formula	method	result
P42/mnm SnO2(100) on Pm-3m TlBr(110), fit 2	r2SCAN+rVV10 with HSE06 band edges	valence band offset of SnO2 with respect to TlBr -2.20 eV; conduction band offset of SnO2 with respect to TlBr -1.20 eV
hexagonal WSe2(0001) on monoclinic AlNbO4(001)	r2SCAN+rVV10 with HSE06 band edges	valence band offset of WSe2 with respect to AlNbO4 3.19 eV; conduction band offset of WSe2 with respect to AlNbO4 -0.510 eV
Mo/GaAs(110) Schottky junction	DFT-r2SCAN	interfacial energy per unit area (γ_int) 1.29 J/m^2
tetragonal SnO2(100) deposited on orthorhombic SrSi6N8(100)	r2SCAN+rVV10	work of separation 3.56 J/m^2; shortest nearest-neighbour distance across the interface 1.61 Å; interfacial dipole energy 0.474 eV